First-principles data

A surface Ru atom (bonded to 9 Ru, and to N of the adsorbate; 0.4 Å above the adsorbate-free surface's top heavy atom) beside reacted NF3 (split into N (on Ru) and 3 × F (on Ru)) on uncovered (0001) face of ruthenium (coverage 0.99 per nm²) was studied in PBEsol ΔSCF on r2SCAN+rVV10 geometries (remark: its lab check passed, but had no case like this; other products may be lower), where its core-level Ru 3d5/2 binding energy (from the Fermi level, calibrated to one measured line) equals 280.87 eV and its core-level Ru 3d5/2 binding-energy shift (relative to the substrate's own line) equals 0.88 eV.